Calculated properties

AsBaHNi (space group No. 129); DFT-r2SCAN; total magnetic moment per atom: 0.00 μB per atom
BiS4SbTl2 (space group No. 6); DFT-r2SCAN; total magnetic moment per atom: 0.00 μB per atom
zirconium tetrabromide (space group No. 121); r2SCAN+rVV10; total magnetic moment per atom: 0.00 μB per atom
sodium peroxide (space group No. 194); DFT-r2SCAN; total magnetic moment per atom: 0.00 μB per atom
potassium dithiomolybdate (space group No. 15); r2SCAN+rVV10; total magnetic moment per atom: 0.00 μB per atom
ordered Ga0.5Al0.5As (space group No. 160); r2SCAN+rVV10; total magnetic moment per atom: 0.00 μB per atom
Be3As2 (space group I-42d); r2SCAN+rVV10; total magnetic moment per atom: 0.00 μB per atom
Li3PbPd4 (space group No. 65); DFT-r2SCAN; total magnetic moment per atom: 0.00 μB per atom
Na2NiF4 (space group Pbam); r2SCAN+U (remark: the magnetic order is undecided); total magnetic moment per atom: 0.00 μB per atom
Tc2Al2Si (space group P-3m1); DFT-r2SCAN; total magnetic moment per atom: 0.24 μB per atom
GaLiN4Si2 (space group No. 7); DFT-r2SCAN; total magnetic moment per atom: 0.00 μB per atom
Hg2SeS (space group P-4m2); r2SCAN+rVV10; total magnetic moment per atom: 0.00 μB per atom
Au2Ba2Ca (space group No. 71); DFT-PBE; total magnetic moment per atom: 0.00 μB per atom
H3ScZr (space group No. 166); DFT-r2SCAN; total magnetic moment per atom: 0.00 μB per atom
CsOCN (space group P4mm); DFT-r2SCAN; total magnetic moment per atom: 0.00 μB per atom
calcium monofluoride (space group No. 129); DFT-r2SCAN; total magnetic moment per atom: 0.00 μB per atom
ordered CsBr2.25Cl0.75 (space group No. 160); r2SCAN+rVV10; total magnetic moment per atom: 0.00 μB per atom
ClO4Ta (space group No. 9); r2SCAN+rVV10; total magnetic moment per atom: 0.00 μB per atom
NaTmTl4Pb2 (space group I4/mmm); DFT-r2SCAN (remark: 4f moments left out); total magnetic moment per atom: 0.00 μB per atom
B2O6TaTl (space group No. 148); DFT-PBEsol; total magnetic moment per atom: 0.00 μB per atom
TlBaCoF6 (space group F-43m); r2SCAN+U; total magnetic moment per atom: 0.00 μB per atom
MgPo2 (space group No. 136); rev-vdW-DF2; total magnetic moment per atom: 0.00 μB per atom
BaZnAsF (space group P4/nmm); DFT-r2SCAN; total magnetic moment per atom: 0.00 μB per atom
B3LiN6Sr4 (space group No. 229); DFT-r2SCAN; total magnetic moment per atom: 0.00 μB per atom
Ge19Rh30Sc6 (space group No. 147); DFT-r2SCAN; total magnetic moment per atom: 0.00 μB per atom
O5Sr2Ti2 (space group No. 123); DFT-PBEsol; total magnetic moment per atom: 0.00 μB per atom
Ga2N4Sr3 (space group No. 58); DFT-r2SCAN; total magnetic moment per atom: 0.00 μB per atom
Bi2CdSnO6 (space group Pc); DFT-r2SCAN; total magnetic moment per atom: 0.00 μB per atom
CeIrPt4Si (space group P4/mmm); DFT-r2SCAN; total magnetic moment per atom: 0.00 μB per atom
IrNaS2 (space group No. 164); r2SCAN+rVV10; total magnetic moment per atom: 0.00 μB per atom
CsO12S3SbZn (space group No. 173); DFT-r2SCAN; total magnetic moment per atom: 0.00 μB per atom
Cd6O20TeTi6 (space group No. 1); DFT-r2SCAN; total magnetic moment per atom: 0.00 μB per atom